First-principles data

monoclinic Cd2Zn2Se3Te (No. 5) by r2SCAN+D4 → calculated widest gap near the Fermi level 1.276 eV, calculated gap between filled and empty levels 1.276 eV
rhombohedral CaGeO3 (No. 148), neutral missing Ca atom, 40-atom cell by hybrid DFT (HSE06) → calculated widest gap near the Fermi level 4.398 eV, calculated gap between filled and empty levels 0.221 eV, net spin moment of the cell 2 μB, largest spin moment on one atom 0.437 μB
GeAs2Te4 (R-3m), Fe substituting for Ge, 25% Fe by hybrid DFT (HSE06) → calculated widest gap near the Fermi level 0.620 eV, calculated gap between filled and empty levels 0.620 eV, net spin moment of the cell 4 μB, largest spin moment on one atom 3.529 μB
Cu2CdGeS4 (I-42m) by DD-r2SCANH → calculated widest gap near the Fermi level 1.398 eV, calculated gap between filled and empty levels 1.398 eV [expt.: Cu2CdGeS4 (orthorhombic, Pmn21): band gap 2.05 eV]